Simulation summary

Calculations on a Si atom (in H8NSi3; bonded to 2 H and N, and to Cl of the surface) of reacted trisilylamine (split into ClH8NSi3 (with Cl from the slab, with no bond to the surface) and H (on Ge)) on Si0.5Ge0.5(100)-(2×1), with one Cl on each dimer atom (coverage 0.82 per nm²) with r2SCAN+rVV10 (remark: one random arrangement of the alloy; other products may be lower) yield a bond length Si-H of 1.48 Å, a bond length Si-N of 1.71 Å, a bond length Si-Cl (to the surface) of 2.07 Å and a height above the adsorbate-free surface's top heavy atom of 3.9 Å.

With RPBE at r2SCAN's lattice, we obtain for a Si-for-Ga substitution next to H at an interstitial site in zinc blende GaP (charge state 0, C_3v symmetry) a bond length Si-H (at the defect, 64-site cell, one k-point) of 1.549 Å.